{"formula": "Σ33(441) STGB with tilt axis [1-10] in face-centred cubic Ir", "xc": "DFT-r2SCAN", "r_max of interstitial sites (site centre to nearest nucleus) [Å]": 2.18}
{"formula": "the Σ3 (331)/(5 5 11)[1-10] asymmetric tilt grain boundary in fcc Cu", "xc": "DFT-r2SCAN", "r_max of interstitial sites (site centre to nearest nucleus) [Å]": 1.90}
{"formula": "the (31-43) twin boundary in WC-type MoP", "xc": "DFT-r2SCAN", "r_max of interstitial sites (site centre to nearest nucleus) [Å]": 2.18}
{"formula": "Σ13 (510)[001] symmetric tilt grain boundary in rock-salt MgO", "xc": "DFT-r2SCAN", "r_max of interstitial sites (site centre to nearest nucleus) [Å]": 2.94}
{"formula": "asymmetric 78.6° tilt grain boundary about [110], (0 0 1)/(-7 7 2) in bcc Mo", "xc": "DFT-r2SCAN", "r_max of the interstitial voids (to the nearest nucleus) [Å]": 2.21}
{"formula": "Σ25 (430)[001] symmetric tilt grain boundary in CsCl-type RhAl", "xc": "DFT-r2SCAN", "remark": "may depend on the cell's size", "r_max of interstitial sites (site centre to nearest nucleus) [Å]": 2.21}
{"formula": "BCC W asymmetric tilt GB (Σ3, GB planes (77-8)/(-1-14), tilt axis [1-10])", "xc": "DFT-r2SCAN", "r_max of interstitial sites (site centre to nearest nucleus) [Å]": 2.14}
{"formula": "Σ31 (651)[-111] symmetric tilt grain boundary in fcc Rh", "xc": "DFT-r2SCAN", "r_max of interstitial sites (site centre to nearest nucleus) [Å]": 2.08}